{"compound": "orthorhombic Ti₂PdAuGa₄", "space_group": "Amm2", "method": "MACE-MPA-0 (machine-learned potential)", "remark": "doubtful: it relaxed to a cell whose proportions differ from the given one's by over 8%; without LO-TO splitting", "maximum zone-center phonon frequency (no LO-TO splitting) [cm^-1]": 213}
{"compound": "cubic VGaF₃", "space_group": "Pm-3m", "system": "(001)-plane biaxial strain: +2%", "method": "PBEsol+U", "largest on-site spin moment [μ_B]": 2.744}
{"compound": "monoclinic Cd₃Zn₈", "space_group": "C2/m", "method": "PET-OMat-S (machine-learned potential)", "softest optical mode frequency at q = 0 (negative if unstable) [cm^-1]": 29.41}
{"compound": "rhombohedral SrVSb₂", "space_group": "R-3m", "system": "lattice fixed to that of SrZrSb₂", "method": "mBEEF", "net magnetization [Bohr magnetons per atom]": 0.39}
{"compound": "rhombohedral PtCoNi₂Si₈", "space_group": "R-3m", "system": "at 6 GPa", "method": "HSE", "DOS within ~0.4 eV of E_F [states/eV per atom]": 0.131}
{"compound": "cubic NbWCo₄", "space_group": "F-43m", "method": "GGA-PBEsol", "formation energy [eV per atom]": -0.10}
{"compound": "B2 HfRu", "method": "r²SCAN", "elastic stiffness constant C44 [GPa]": 87.51, "Poisson's ratio ν_H in the Hill approximation": 0.280, "polycrystalline longitudinal elastic wave velocity v_l [km s⁻¹]": 5.085, "aggregate shear-wave velocity V_S [km s⁻¹]": 2.812, "Debye temperature from elastic constants [K]": 364.4}
{"compound": "triclinic C₁₆H₁₁N₃", "space_group": "P-1", "system": "at 4 GPa", "method": "r²SCAN", "reciprocal of the direction-averaged inverse hole effective mass [m₀]": 1.534}